Computed values

Compound, Space group, System, Functional, Remark, Result
iridium, Fm-3m, "vacancy-mediated jump of one Sb solute atom into an adjacent vacant Ir site, 2.72 Å jump with fractional vector 0, 0.5, 0.5", LAK + a wind-force scattering model, the same calculation in r2SCAN missed its lab check; its sign is often wrong in transition metals, "electron-wind coefficient K, the wind's effective charge times the resistivity (negative if pushed along the electron flow) (current along the jump) 82 μΩ cm"
gold, Fm-3m, "vacancy-mediated jump of one Ta solute atom into an adjacent vacant Au site, 2.92 Å jump with fractional vector 0, 0.5, 0.5", PBEsol + a wind-force scattering model, the same calculation in r2SCAN missed its lab check; may depend on the cell's size, "electron-wind coefficient K, the wind's effective charge times the resistivity (negative if pushed along the electron flow) (current along the jump) -617 μΩ cm"
ruthenium, P6_3/mmc, "vacancy-mediated jump of one W solute atom into an adjacent vacant Ru site, 2.7 Å jump with fractional vector 1, 1, 0", PBEsol + a wind-force scattering model, the same calculation in r2SCAN missed its lab check; its sign is often wrong in transition metals, "electron-wind coefficient K, the wind's effective charge times the resistivity (negative if pushed along the electron flow) (current along the jump) 145 μΩ cm"
silver, Fm-3m, "vacancy-mediated jump of one Mg solute atom into an adjacent vacant Ag site, 2.9 Å jump with fractional vector 0, 0.5, 0.5", LAK + a wind-force scattering model, the same calculation in r2SCAN missed its lab check, "electron-wind coefficient K, the wind's effective charge times the resistivity (negative if pushed along the electron flow) (current along the jump) -104 μΩ cm"
titanium disilicide, Cmcm, "migration of a lattice Ti atom into a neighboring V_Ti site, 3.31 Å jump with fractional vector 0, -0.21, 0.5", RPBE + a wind-force scattering model, the same calculation in r2SCAN missed its lab check; its sign is often wrong in transition metals, "electron-wind coefficient K, the wind's effective charge times the resistivity (negative if pushed along the electron flow) (current along the jump) 281 μΩ cm"
Al3Ni intermetallic, Pnma, "migration of a lattice Ni atom into a neighboring V_Ni site, 4.07 Å jump with fractional vector 0.26, 0.5, 0.11", r2SCAN + a wind-force scattering model, this method missed its lab check; its sign is often wrong in transition metals; the jump passes through an intermediate minimum, "electron-wind coefficient K, the wind's effective charge times the resistivity (negative if pushed along the electron flow) (current along the jump) -295 μΩ cm; electron-wind coefficient K, the wind's effective charge times the resistivity (negative if pushed along the electron flow) (current along a) -427 μΩ cm; electron-wind coefficient K, the wind's effective charge times the resistivity (negative if pushed along the electron flow) (current along b) -272 μΩ cm"
zirconium disilicide, Cmcm, "migration of a lattice Si atom into a neighboring V_Si site, 2.6 Å jump with fractional vector -0.5, 0, -0.5, from the 4c Si site whose nearest neighbor is Si at 2.60 Å to an equivalent one", r2SCAN + a wind-force scattering model, this method missed its lab check; the scattering model may not suit this case; its sign is often wrong in transition metals, "electron-wind coefficient K, the wind's effective charge times the resistivity (negative if pushed along the electron flow) (current along the jump) -213 μΩ cm; electron-wind coefficient K, the wind's effective charge times the resistivity (negative if pushed along the electron flow) (current along a) -207 μΩ cm; electron-wind coefficient K, the wind's effective charge times the resistivity (negative if pushed along the electron flow) (current along c) -218 μΩ cm"
rhodium, Fm-3m, "vacancy-mediated jump of one In solute atom into an adjacent vacant Rh site, 2.69 Å jump with fractional vector 0, 0.5, 0.5", LAK + a wind-force scattering model, the same calculation in r2SCAN missed its lab check; its sign is often wrong in transition metals, "electron-wind coefficient K, the wind's effective charge times the resistivity (negative if pushed along the electron flow) (current along the jump) 43 μΩ cm"
molybdenum, Im-3m, "vacancy-mediated jump of one W solute atom into an adjacent vacant Mo site, 2.73 Å jump with fractional vector 0.5, 0.5, 0.5", RPBE + a wind-force scattering model, the same calculation in r2SCAN missed its lab check; the scattering model may not suit this case; its sign is often wrong in transition metals, "electron-wind coefficient K, the wind's effective charge times the resistivity (negative if pushed along the electron flow) (current along the jump) 87 μΩ cm"
platinum dialuminide, Fm-3m, "migration of a lattice Al atom into a neighboring V_Al site, 2.95 Å jump with fractional vector 0, 0, 0.5", PBEsol + a wind-force scattering model, the same calculation in r2SCAN missed its lab check; its sign is often wrong in transition metals, "electron-wind coefficient K, the wind's effective charge times the resistivity (negative if pushed along the electron flow) (current along the jump) -35 μΩ cm"
Al3Ta, I4/mmm, "jump of one host Al atom into a neighboring Al vacancy, 2.71 Å jump with fractional vector -0.5, -0.5, 0, from the 4d Al site to an equivalent one, D022 structure", r2SCAN + a wind-force scattering model, "this method missed its lab check; may be far off, as the crystal has few carriers; its sign is often wrong in transition metals", "electron-wind coefficient K, the wind's effective charge times the resistivity (negative if pushed along the electron flow) (current along the jump) -83 μΩ cm"
trimolybdenum silicide, Pm-3n, "migration of a lattice Si atom into a neighboring V_Si site, 4.23 Å jump with fractional vector 0.5, 0.5, 0.5", r2SCAN + a wind-force scattering model, this method missed its lab check; the scattering model may not suit this case; its sign is often wrong in transition metals, "electron-wind coefficient K, the wind's effective charge times the resistivity (negative if pushed along the electron flow) (current along the jump) 110 μΩ cm"
copper, Fm-3m, "vacancy-mediated jump of one Pd solute atom into an adjacent vacant Cu site, 2.53 Å jump with fractional vector 0, 0.5, 0.5", r2SCAN + a wind-force scattering model, this method missed its lab check, "electron-wind coefficient K, the wind's effective charge times the resistivity (negative if pushed along the electron flow) (current along the jump) -120 μΩ cm"
aluminum, Fm-3m, "vacancy-mediated jump of one Sn solute atom into an adjacent vacant Al site, 2.83 Å jump with fractional vector 0, 0.5, 0.5", LAK + a wind-force scattering model, the same calculation in r2SCAN missed its lab check, "electron-wind coefficient K, the wind's effective charge times the resistivity (negative if pushed along the electron flow) (current along the jump) -159 μΩ cm"
tantalum, Im-3m, "vacancy-mediated jump of one Ag solute atom into an adjacent vacant Ta site, 2.86 Å jump with fractional vector 0.5, 0.5, 0.5", LAK + a wind-force scattering model, the same calculation in r2SCAN missed its lab check; the calculated sign isn't robust; its sign is often wrong in transition metals, "electron-wind coefficient K, the wind's effective charge times the resistivity (negative if pushed along the electron flow) (current along the jump) 15 μΩ cm"
scandium monosilicide, Cmcm, "migration of a lattice Sc atom into a neighboring V_Sc site, 3.49 Å jump with fractional vector -0.5, -0.22, -0.5", r2SCAN + a wind-force scattering model, this method missed its lab check; its sign is often wrong in transition metals, "electron-wind coefficient K, the wind's effective charge times the resistivity (negative if pushed along the electron flow) (current along the jump) -197 μΩ cm; electron-wind coefficient K, the wind's effective charge times the resistivity (negative if pushed along the electron flow) (current along a) -314 μΩ cm; electron-wind coefficient K, the wind's effective charge times the resistivity (negative if pushed along the electron flow) (current along b) -205 μΩ cm; electron-wind coefficient K, the wind's effective charge times the resistivity (negative if pushed along the electron flow) (current along c) -46 μΩ cm"
Cu2Al3, P-3m1, "jump of one host Cu atom into a neighboring Cu vacancy, 4.1 Å jump with fractional vector 1, 1, 0", r2SCAN + a wind-force scattering model, this method missed its lab check; the jump passes through an intermediate minimum, "electron-wind coefficient K, the wind's effective charge times the resistivity (negative if pushed along the electron flow) (current along the jump) -87 μΩ cm"
ZrSi, Cmcm, "jump of one host Si atom into a neighboring Si vacancy, 2.44 Å jump with fractional vector 0, -0.16, -0.5", LAK + a wind-force scattering model, the same calculation in r2SCAN missed its lab check; its sign is often wrong in transition metals, "electron-wind coefficient K, the wind's effective charge times the resistivity (negative if pushed along the electron flow) (current along the jump) -93 μΩ cm"
Zr3Al intermetallic, Pm-3m, "migration of a lattice Zr atom into a neighboring V_Zr site, 3.1 Å jump with fractional vector 0.5, 0, 0.5", r2SCAN + a wind-force scattering model, this method missed its lab check; its sign is often wrong in transition metals, "electron-wind coefficient K, the wind's effective charge times the resistivity (negative if pushed along the electron flow) (current along the jump) 161 μΩ cm"
ZrAl intermetallic, Cmcm, "migration of a lattice Zr atom into a neighboring V_Zr site, 4.08 Å jump with fractional vector 0, 0.32, 0.5", LAK + a wind-force scattering model, the same calculation in r2SCAN missed its lab check; its sign is often wrong in transition metals, "electron-wind coefficient K, the wind's effective charge times the resistivity (negative if pushed along the electron flow) (current along the jump) -230 μΩ cm"
palladium monosilicide, Pnma, "migration of a lattice Si atom into a neighboring V_Si site, 3.45 Å jump with fractional vector 0, -1, 0", LAK + a wind-force scattering model, the same calculation in r2SCAN missed its lab check; its sign is often wrong in transition metals; the jump passes through an intermediate minimum, "electron-wind coefficient K, the wind's effective charge times the resistivity (negative if pushed along the electron flow) (current along the jump) -187 μΩ cm"
LuSi, Cmcm, "jump of one host Lu atom into a neighboring Lu vacancy, 3.75 Å jump with fractional vector 0, 0, -1", PBEsol + a wind-force scattering model, the same calculation in r2SCAN missed its lab check; its sign is often wrong in transition metals, "electron-wind coefficient K, the wind's effective charge times the resistivity (negative if pushed along the electron flow) (current along the jump) -215 μΩ cm"
vanadium trialuminide, I4/mmm, "migration of a lattice Al atom into a neighboring V_Al site, 2.65 Å jump with fractional vector -0.5, 0.5, 0, from the 4d Al site to an equivalent one, D022 structure", RPBE + a wind-force scattering model, "the same calculation in r2SCAN missed its lab check; the scattering model may not suit this case; may be far off, as the crystal has few carriers; its sign is often wrong in transition metals", "electron-wind coefficient K, the wind's effective charge times the resistivity (negative if pushed along the electron flow) (current along the jump) -122 μΩ cm"
tungsten, Im-3m, "vacancy-mediated jump of one Hf solute atom into an adjacent vacant W site, 2.74 Å jump with fractional vector 0.5, 0.5, 0.5", LAK + a wind-force scattering model, the same calculation in r2SCAN missed its lab check; its sign is often wrong in transition metals, "electron-wind coefficient K, the wind's effective charge times the resistivity (negative if pushed along the electron flow) (current along the jump) 37 μΩ cm"
trinickel silicide, Pm-3m, "migration of a lattice Si atom into a neighboring V_Si site, 3.46 Å jump with fractional vector 1, 0, 0", PBEsol + a wind-force scattering model, "the same calculation in r2SCAN missed its lab check; may be far off, as the crystal has few carriers; not relaxed in its magnetic state; the calculated sign isn't robust; its sign is often wrong in transition metals", "electron-wind coefficient K, the wind's effective charge times the resistivity (negative if pushed along the electron flow) (current along the jump) 54 μΩ cm"
CaSi2, R-3m, "jump of one host Si atom into a neighboring Si vacancy, 3.87 Å jump with fractional vector 0, 1, 0, from the 6c Si site whose nearest neighbor is Si at 2.38 Å to an equivalent one", r2SCAN + a wind-force scattering model, "this method missed its lab check; may be far off, as the crystal has few carriers; may depend on the cell's size; the calculated sign isn't robust", "electron-wind coefficient K, the wind's effective charge times the resistivity (negative if pushed along the electron flow) (current along the jump) -147 μΩ cm"
Al8Mo3, C2/m, "jump of one host Mo atom into a neighboring Mo vacancy, 3.33 Å jump with fractional vector -0.19, 0, -0.32, from the 4i Mo site to an equivalent one, cell with β = 101°", LAK + a wind-force scattering model, "the same calculation in r2SCAN missed its lab check; the scattering model may not suit this case; may be far off, as the crystal has few carriers; the calculated sign isn't robust; its sign is often wrong in transition metals", "electron-wind coefficient K, the wind's effective charge times the resistivity (negative if pushed along the electron flow) (current along the jump) -3448 μΩ cm"
W5Si3, I4/mcm, "jump of one host W atom into a neighboring W vacancy, 2.87 Å jump with fractional vector 0.15, 0, -0.5, from the 16k W site to an equivalent one", PBEsol + a wind-force scattering model, the same calculation in r2SCAN missed its lab check; its sign is often wrong in transition metals, "electron-wind coefficient K, the wind's effective charge times the resistivity (negative if pushed along the electron flow) (current along the jump) -263 μΩ cm"
Pt2Al3 intermetallic, P-3m1, "migration of a lattice Pt atom into a neighboring V_Pt site, 4.23 Å jump with fractional vector 0.33, 0.67, 0.67", PBEsol + a wind-force scattering model, the same calculation in r2SCAN missed its lab check; its sign is often wrong in transition metals; the jump passes through an intermediate minimum, "electron-wind coefficient K, the wind's effective charge times the resistivity (negative if pushed along the electron flow) (current along the jump) -337 μΩ cm"
Ru2Si (ruthenium silicide), Pnma, "migration of a lattice Ru atom into a neighboring V_Ru site, 2.69 Å jump with fractional vector -0.5, 0, -0.08, from the 4c Ru site whose nearest neighbor is Si at 2.45 Å to an equivalent one", PBEsol + a wind-force scattering model, the same calculation in r2SCAN missed its lab check; its sign is often wrong in transition metals, "electron-wind coefficient K, the wind's effective charge times the resistivity (negative if pushed along the electron flow) (current along the jump) 371 μΩ cm"
hafnium monosilicide, Pnma, "migration of a lattice Si atom into a neighboring V_Si site, 3.77 Å jump with fractional vector 0, 1, 0", r2SCAN + a wind-force scattering model, this method missed its lab check; its sign is often wrong in transition metals, "electron-wind coefficient K, the wind's effective charge times the resistivity (negative if pushed along the electron flow) (current along the jump) 277 μΩ cm"
niobium, Im-3m, "vacancy-mediated jump of one Re solute atom into an adjacent vacant Nb site, 2.86 Å jump with fractional vector 0.5, 0.5, 0.5", r2SCAN + a wind-force scattering model, this method missed its lab check; its sign is often wrong in transition metals, "electron-wind coefficient K, the wind's effective charge times the resistivity (negative if pushed along the electron flow) (current along the jump) 105 μΩ cm"